Computed values

Calculations on a C atom (bonded to O and Mo, and to N of the surface; one of 2 alike) of intact adsorbed Mo(CO)6 on clean β-Si₃N₄(0001) surface (coverage 0.67 per nm²) with r2SCAN ΔSCF on r2SCAN+rVV10 geometries (remark: not checked against measurements; the surface is metastable, as it has a lower form; at best metastable, as a reacted form is lower; less sure, as electrons probably drifted into a level that the hole pulls down) yield a C 1s XPS chemical shift vs. C bonded to O and Mo in gaseous molybdenum hexacarbonyl of -0.94 eV and a final-state (screening) part of the C 1s shift (relative to C bonded to O and Mo in gaseous hexacarbonylmolybdenum) of -1.71 eV.

Calculations on a surface W atom (bonded to 2 O and 10 W, and to Cl of the adsorbate; 1.1 Å below the adsorbate-free surface's top heavy atom) beside the adsorbed product of the step MoO2Cl2 → MoO2Cl* + Cl* on p(2×1)-O/W(110) (0.5 ML, threefold hollow) (coverage 0.88 per nm²) with PBEsol ΔSCF on r2SCAN+rVV10 geometries (remark: its lab check passed, but had no case like this; the product may have lower forms) yield a W 4f7/2 core-level binding energy relative to EF (calibrated against one experimental peak) of 31.82 eV and a W 4f7/2 chemical shift referenced to the substrate's own W 4f7/2 line of 0.43 eV.

Calculations on Sn on Zn's site in zinc-blende ZnS (F-43m) (charge +2, atom: Zn with 4 S at 2.30 to 2.44 Å, 3.9 Å from the defect) with PBEsol ΔSCF on r2SCAN geometries (remark: such values missed their lab check, which had only other elements) yield a Zn 2p core-electron binding energy shift (ΔCEBE) relative to the pristine lattice of 0.81 eV.

With HSE06 (partly with r2SCAN force constants) + T-matrix, we obtain for bismuth at the gallium position in β-Ga₂O₃ (C2/m, #12) (octahedral Ga site, neutral) (remark: not checked against measurements) a frequency of the lowest phonon-scattering resonance, sharp or broad, determined from scattering phase shifts of 1.5 THz.